CrAl3 (space group C2/m, No. 12); DFT-HSE06; calculated bandgap: 0.00 eV
CaYMgGa (space group F-43m, No. 216); DFT-HSE06; calculated bandgap: 0.00 eV